Ba4Cu6NiO15Y2 (Cm, no. 8) by r2SCAN+U → avg. Bader charge (Ba) 1.56 e, avg. Bader charge (Y) 2.25 e, avg. Bader charge (Cu) 1.10 e, avg. Bader charge (Ni) 1.30 e, avg. Bader charge (O) -1.24 e
NSiTi2 (P6_3/mmc, no. 194) by DFT (r2SCAN) → avg. Bader charge (Ti) 1.49 e, avg. Bader charge (Si) -1.13 e, avg. Bader charge (N) -1.85 e
Al4P6S18 (C2, no. 5) by r2SCAN+rVV10 → avg. Bader charge (Al) 2.33 e, avg. Bader charge (P) 1.30 e, avg. Bader charge (S) -0.95 e
Na3Tl3IrO8 (R-3m) by DFT (r2SCAN) → avg. Bader charge (Na) 0.88 e, avg. Bader charge (Tl) 1.43 e, avg. Bader charge (Ir) 1.89 e, avg. Bader charge (O) -1.10 e